Simulation summary

PBEsol + transition-state theory with r2SCAN vibrations gives orthorhombic Ru2 Si1 (Pnma) (0.2 at.% excess Ru) (remark: the same calculation in r2SCAN missed its lab check on diffusion in compounds; a lower path may exist) an Arrhenius activation energy of the a-axis net-transport diffusion coefficient (not the tracer one) of Ru at 300 °C of 3.95 eV, a log₁₀ of the a-axis Ru diffusivity for net mass transport (not the tracer diffusivity) in cm²/s at 100 °C of -53.3, a log₁₀ of the a-axis Ru diffusivity for net mass transport (not the tracer diffusivity) in cm²/s at 300 °C of -34.6 and a log₁₀ of the a-axis Ru diffusivity for net mass transport (not the tracer diffusivity) in cm²/s at 400 °C of -29.5.
RPBE + transition-state theory with r2SCAN vibrations predicts that tetragonal Al3 Ru2 (I4/mmm) (0.2 at.% excess Al) (remark: the same calculation in r2SCAN missed its lab check on diffusion in compounds; uses lower magnetic states in which it wasn't relaxed; a lower path may exist) has an activation energy for net-transport (non-tracer) diffusion of Ru along the c axis at 300 °C of 3.34 eV, a log₁₀ of the c-axis Ru diffusivity for net mass transport (not the tracer diffusivity) in cm²/s at 100 °C of -48.4, a log₁₀ of the c-axis Ru diffusivity for net mass transport (not the tracer diffusivity) in cm²/s at 300 °C of -32.6 and a log₁₀ of the c-axis Ru diffusivity for net mass transport (not the tracer diffusivity) in cm²/s at 400 °C of -28.2.